Task: estimate the r2SCAN meta-GGA result for a Ga atom (bonded to 4 O; 3.87 Å from the defect) at an O vacancy (charge +2; the missing O was bonded to 3 Ga and 1 Zn; nearest metals Ga at 2.1 Å, Zn at 2.3 Å, Ga at 2.4 Å, Ga at 2.4 Å and Ga at 3.1 Å) in low-density a-InGaZnO4 model with ρ = 5.53 g·cm⁻³ (remark: not checked against measurements; a learned potential made the glass; without the cell's charged background, about 0.2 eV higher per unit of positive charge; with the core hole its sign may differ).
Answer: ΔEB(Ga 1s, initial state) with respect to the pristine-film Ga average 0.43 eV and initial-state ΔBE(Ga 1s) vs. the same atom without the defect 0.25 eV

Task: estimate the harmonic transition-state theory on rev-vdW-DF2 result for decomposition of adsorbed Co(CO)(NO) to adsorbed Co(NO) and adsorbed CO on Co/Si-terminated CoSi(100) (remark: this method missed its lab check on barriers).
Answer: log₁₀ of the forward rate constant kf (s⁻¹) at 200 °C 9.2, log₁₀ of the forward rate constant kf (s⁻¹) at 300 °C 10.0, log₁₀ of the forward rate constant kf (s⁻¹) at 400 °C 10.5 and log10 of the reverse reaction rate per site in s⁻¹ at unit coverages and 300 °C 10.7

Q: What does transition-state theory on r2SCAN+rVV10 give for the reaction MoCp2H2 → C10H11Mo* + H* (by C-H scission; MoCp2H2 = bis(cyclopentadienyl)dihydridomolybdenum) on bare Pt(111) (1.07 nm² cell, gas at 10 Pa) (remark: this method missed its lab check on sticking probabilities; its electronic state is in doubt; the adsorbed molecule has a nearly broken bond; with estimated vibrations)?
A: The Arrhenius activation energy at 250 °C, relative to the adsorbed state is 0.80 eV, the log10 A (s⁻¹), reaction from the adsorbed state, 250 °C is 13.7 and the base-10 logarithm of the unimolecular rate constant from the adsorbed state in s⁻¹ at 250 °C is 6.0.

Task: estimate the HSE06 hybrid DFT result for Cr on Sc's site in cubic Sc2O3 (Ia-3) (on the 8a site with 6 O neighbours at a mean 2.12 Å) (remark: less sure for a partly filled d or f shell; the host's gap may be too narrow; this method missed its lab check).
Answer: (2+/+) thermodynamic transition level above the valence band edge 0.41 eV, (2+/+) thermodynamic transition level below the conduction band edge 5.31 eV, (+/0) thermodynamic transition level above the valence band edge 1.39 eV, donor ionization energy (+/0) 4.32 eV, acceptor ionization energy (0/−) 4.73 eV and (0/−) thermodynamic transition level below the conduction band edge 0.99 eV

Q: What does TASK on r2SCAN geometries give for SiGe (space group F-43m) doped with 3.7×10²⁰ cm⁻³ B occupying 1.56% of the Si sublattice (ordered alloy, neutral dopants in a periodic supercell, undoped r2SCAN lattice parameters, without SOC) (remark: not checked against measurements)?
A: The impurity potential seen by holes 0.26 eV from EV at a crystal momentum transfer of 0.49 Å⁻¹ (rms matrix element × V_cell) is 23 eV Å³.

Task: estimate the ωB97M-V//ωB97X-D3(BJ) result for the gas-phase dissociative electron attachment e⁻ + MoMe(CO)2 → Mo(CO)2⁻ + CH3 (remark: not checked against measurements; unsure, as CCSD(T) disagrees).
Answer: thermodynamic energy threshold E_thr at 0 K 1.49 eV

Task: estimate the r2SCAN+rVV10 result for an As dangling bond (backed by two Ga and one Al) near the interface of Al2O3 on As-terminated GaAs(001) (1.0 Å into the GaAs from interface 2, the lower As-terminated (001) face of GaAs against Al2O3, total charge 0, reaction: among the atoms of As• + HF, a step that breaks As-H and Al-F and forms As-H and Al-F) (remark: one path at one site in one model; an end point may not be fully relaxed; not checked against measurements).
Answer: total-energy change from initial to final state 1.13 eV

Task: estimate the r2SCAN+rVV10//rev-vdW-DF2 result for the reaction WO2Cl2* + SiH3* → WO2Cl* + SiH3Cl* on Si-terminated tetragonal WSi2(112) (remark: the same calculation in rev-vdW-DF2 missed its lab check).
Answer: Ea relative to separately adsorbed reactants 1.22 eV

Q: What does r2SCAN meta-GGA give for Sn on Y's site in orthorhombic YF3 (Pnma)?
A: The unpaired-electron count n_unp at a net charge of +1 is 0.0, the unpaired-electron count n_unp at a net charge of -1 is 0.0, the unpaired-electron count n_unp at a net charge of -2 is 1, the unpaired-electron count n_unp at a net charge of -3 is 0.0 and the on-site magnetic moment of Sn in the -2 charge state, integrated over the PAW sphere is 0.37 μ_B.

Q: What does scalar-relativistic Hartree-Fock give for a free pair of neutral potassium and mercury atoms (lowest electronic state found, classical scattering, repulsive part of the potential, vs. center-of-mass energy) (remark: not checked against measurements)?
A: The σMT(E = 100 eV) is 4.76 Å², the σMT(E = 300 eV) is 2.86 Å², the σMT(E = 1000 eV) is 1.55 Å² and the σMT(E = 3000 eV) is 0.805 Å².

Q: What does RPBE-D3//r2SCAN+rVV10 give for EtSH adsorbed on Ge(100)-(2×1), with one H on each dimer atom (coverage 0.78 per nm², intact) (remark: not checked against measurements)?
A: The adsorption energy (negative if bound) is -0.30 eV.

Task: estimate the ωB97M(2)//PBE0-D3(BJ) result for the gas-phase reaction Mg(OMe)2 + NH3 → Mg(NH2)(OMe) + MeOH (remark: not checked against measurements).
Answer: 298 K reaction enthalpy 56.2 kJ mol⁻¹

Task: estimate the ωB97M-V/SMD//B3LYP-D4 result for the aqueous cleavage of the Si-O bond of SiF3-OAs(OH)2 (a cluster model of arsenic-doped oxide) by H3PO4 (3 further explicit waters, etchant at 1 mol/L, associative path) (remark: this method missed its lab check).
Answer: Gibbs energy change ΔG for forming the prereaction complex from the separated reactants at 25 °C 15.0 kJ mol⁻¹, ΔG‡(TS1) vs. separated reactants (Si–O formation, 25 °C) 26.6 kJ mol⁻¹, relative Gibbs energy of intermediate 1 (adduct, 25 °C, separated reactants = 0) 15.6 kJ mol⁻¹, Gibbs free energy of TS2 (Si–O bond formation) relative to the separated reactants at 25 °C 39.7 kJ mol⁻¹, ΔG of the second intermediate vs. separated reactants (adduct, 25 °C) 25.3 kJ mol⁻¹ and ΔG(INT3, adduct) vs. separated reactants at 25 °C 18.0 kJ mol⁻¹

Q: What does rev-vdW-DF2 give for an adlayer of atomic Mo on Mo/Si-terminated tetragonal MoSi2(110) (supercell area of 1.25 nm²) (remark: lies above a mixture of thinner and denser layers in rev-vdW-DF2)?
A: The Φ at 8.8 adsorbates per nm² is 4.65 eV, the mean net charge per adsorbate from Bader analysis, coverage 8.8 per nm² is 0.03 e, the Φ at 11.2 adsorbates per nm² is 4.83 eV, the mean net charge per adsorbate from Bader analysis, coverage 11.2 per nm² is 0.03 e, the Φ at 12.8 adsorbates per nm² is 5.03 eV and the mean net charge per adsorbate from Bader analysis, coverage 12.8 per nm² is 0.03 e.

Task: estimate the r2SCAN+rVV10 result for a rearranged form of amorphous Al2O3 with F, after replacing 1.8 O per nm² by 2 F each (1.11 nm² cell) (remark: a rebuilt layer, which a real surface needn't reach; one patch of a glass that a learned potential made).
Answer: vacuum-level shift ΔE_vac from the unmodified surface, with the slab-interior potential as reference 0.39 eV

Q: What does r2SCAN+rVV10 give for the removal of one surface atom as IrF6(g) on initially bare Ir(111), after adsorbing 15.7 F per nm² (0.76 nm² cell) (remark: not checked against measurements; an upper bound)?
A: The lowest removal energy found among the sites, with any ligands supplied by the surface is 6.04 eV.

Q: What does LAK + Landauer transport give for the Zn-containing symmetric tilt CSL boundary Σ13 (320)[001] in fcc-Cu (solute in place of Cu, solute density per area 1.45 nm⁻²) (remark: the same calculation in r2SCAN missed its lab check on pure metals' clean boundaries; may not be converged)?
A: The ΔRA relative to the clean boundary is -0.006 fΩ m², the areal resistance is 0.114 fΩ m², the mean reflection coefficient for electrons is 11.7 % and the Landauer conductance per unit cross-sectional area is 1.027 ×10¹⁵ S/m².

Q: What does rev-vdW-DF2//r2SCAN+rVV10 give for the etch step *MoCl3 + *Cl → MoCl4(g) (the Mo is an adatom, and takes Cl from the terrace) on Mo(110) with 5.4 Cl/nm² on the terrace (1.12 nm² supercell) (remark: not checked against measurements; a structure isn't fully relaxed; its electronic state is in doubt)?
A: The reaction energy excluding product desorption is -0.34 eV.

Q: What does HSE06 hybrid DFT give for a vacancy of Ge next to interstitial F in zinc-blende SiGe (F-43m) (an ordered alloy, charge -1, spin 1, about Cs symmetry, nucleus: Si with 4 Ge at 2.40 Å, 6.09 Å from the atom with the most spin, mean of 2 alike)?
A: The spin-up minus spin-down electron count in the atom's Voronoi cell is 0.015 electrons, the s-orbital spin population in the atom's PAW sphere is 0.002 electrons and the Np↑ − Np↓ in the atom's PAW sphere is 0.005 electrons.

Task: estimate the RPBE//rev-vdW-DF2 result for the elementary step SiH2N(C(CH3)(NCH3))(CH3)* → SiHN(C(CH3)(NCH3))(CH3)* + H* on CsCl-structured RuSi(110) with mixed Ru/Si termination.
Answer: forward barrier Ea,fwd, referenced to the adsorbed reactant 0.49 eV

Task: estimate the PBEsol on r2SCAN geometries result for interstitial W in V2N (P-31m) (remark: not checked against measurements; it pushes an atom of V off its site).
Answer: heat of solution of W from bulk tungsten 6.38 eV

Q: What does CCSD(T)//ωB97X-D3(BJ) give for the loss of Cl⁻ from HfF2Cl on gas-phase electron attachment to leave neutral HfF2 (remark: not checked against measurements; the spin-orbit correction may lower a closed shell slightly too much)?
A: The thermodynamic energy threshold E_thr at 0 K is 1.38 eV.

Q: What does DFT (PBEsol) give for calcium-doped ZrO2 in the polar Pca2_1 phase, Ca on 3.12% of cation sites with compensating V_O on 1.56% of O sites ((111) layer under equibiaxial strain of 0%, one Zr31CaO63 special quasi-random cell, domain-wall-free polarization reversal through the tetragonal phase) (remark: the same calculation in r2SCAN+rVV10 missed its lab check; real films switch at far lower fields)?
A: The intrinsic coercive field for forward switching, from the steepest slope of the energy path is 7.9 MV/cm and the intrinsic coercive field for backward switching, from the steepest slope of the energy path is 6.2 MV/cm.

Q: What does scalar-relativistic ωB97M-V give for a free pair of neutral copper and barium atoms (zero of energy at infinitely separated atoms, lowest electronic state obtained) (remark: not checked against measurements)?
A: The energy relative to the separated atoms at R = 0.7 Å is 739.6 eV, the energy relative to the separated atoms at R = 0.8 Å is 440.8 eV, the energy relative to the separated atoms at R = 0.9 Å is 263.5 eV, the energy relative to the separated atoms at R = 1 Å is 160.5 eV, the energy relative to the separated atoms at R = 1.1 Å is 100.5 eV and the energy relative to the separated atoms at R = 1.2 Å is 64.36 eV.

Q: What does RPBE//r2SCAN+rVV10 give for the reaction SiMe3(NEt2) → C7H18NSi* + H* (by C-H scission; SiMe3(NEt2) = (diethylamino)trimethylsilane) on clean (110) surface of tungsten (surface cell area 1.13 nm²) (remark: r2SCAN+rVV10 missed its lab check on barriers)?
A: The energy barrier with respect to the adsorbed state is 0.68 eV and the transition-state level, with the zero of energy at the separated reactants is 1.70 eV.

Task: estimate the transition-state theory on ωB97M-V//r2SCAN+rVV10 result for the reaction NH2* + phenol → OPh* + NH3 on a-Si3N4 slab terminated by NH2 (4.3 nm⁻²) and NH (4.3 nm⁻²) (10 Pa gas pressure, 1.16 nm² cell) (remark: not checked against measurements; its edge-sharing tetrahedra may be unusually reactive; one patch of a glass that a learned potential made; the slab has a lower form; with estimated vibrations).
Answer: activation energy from the local Arrhenius slope for gaseous product desorption at 250 °C 0.44 eV and log10(k_des/s⁻¹) of the gaseous product at 250 °C 12.0

Task: estimate the r2SCAN+rVV10//rev-vdW-DF2 result for the surface reaction BH2N(C(CH3)(NCH3))(CH3)(ads) → Me-amd(ads) + BH2(ads) on Ru(10-15) (Me-amd: N,N'-dimethylacetamidinate) (remark: not checked against measurements).
Answer: reaction energy for separately adsorbed reactants and products -0.37 eV

Task: estimate the PBE0-D3(BJ)//ωB97X-D3(BJ) result for the gas-phase ion-pair process e⁻ + Fe(CO)(NO) → Fe(CO)⁺ + NO⁻ + e⁻ (remark: not checked against measurements).
Answer: thermodynamic energy threshold E_thr at 0 K 8.82 eV

Q: What does r2SCAN-D4//ωB97X-D3(BJ) give for the gas-phase dissociative electron attachment e⁻ + ZnCl(hmds) → Zn(hmds)⁻ + Cl (hmds: bis(trimethylsilyl)amido) (remark: not checked against measurements)?
A: The thermodynamic energy threshold E_thr at 0 K is 2.92 eV.

Task: estimate the rev-vdW-DF2 on r2SCAN+rVV10 geometries result for one O2 molecule on free-standing monolayer h-BN with a six-atom hole (one ring) whose 6 rim atoms each carry one H (remark: r2SCAN+rVV10 missed its lab check on the few such cases measured; the molecule can also react with the sheet; partly strain, at r2SCAN+rVV10's lattice constant).
Answer: relative energy of the membrane-crossing TS (free gas + sheet = 0) 1.00 eV and through-plane migration barrier (physisorbed state → TS) 1.10 eV

Q: What does r2SCAN meta-GGA give for interstitial H next to interstitial H in HfSiO4 (I41/amd) (charge -2, C2 symmetry, local vibrational mode: the highest of 4, shared by the defect's H and H)?
A: The fractional contribution of one of the defect's two hydrogen atoms to the kinetic energy of the mode is 0.49, the proportion of the vibrational mode's kinetic energy carried by the other atom of the defect's H pair is 0.48 and the vibration angle from the c-axis for one of the two defect H atoms is 64 °.

Q: What does r2SCAN-D4//ωB97X-D3(BJ) give for electron-induced heterolytic cleavage of gas-phase GaBr into the Ga cation and the Br anion (remark: not checked against measurements)?
A: The thermodynamic energy threshold E_thr at 0 K is 7.08 eV.